{"compound": "4H-SiC", "system": "As atom occupying a Si lattice site adjacent to interstitial C (As_Si–C_i), 4H structure, charge state -1, defect point group C1", "method": "HSE06 at r²SCAN's lattice", "d(C–C) at the defect [Å]": 1.452}